At the r2SCAN level, HfCoNiSi2 in Cmme (remark: doubtful: it includes the strain energy of another functional's geometry) shows a relative energy vs. Cccm ordering of -1.104 meV per atom.